| Formula | Space group | System | Theory | Seebeck coefficient at 600 K (doping 1e+18 per cm³) [μV/K] | Seebeck coefficient at 600 K (doping 1e+19 per cm³) [μV/K] | Seebeck coefficient at 600 K (doping 1e+20 per cm³) [μV/K] | Seebeck coefficient at 600 K (doping 1e+21 per cm³) [μV/K] |
|---|---|---|---|---|---|---|---|
| La3Si3Cl2 | C2/m | holes | HSE06 + spin-orbit coupling | -10 | -10 | -10 | -19 |
| SrP8N14 | Cmcm | holes | r2SCAN + spin-orbit coupling | 700 | 502 | 304 | 114 |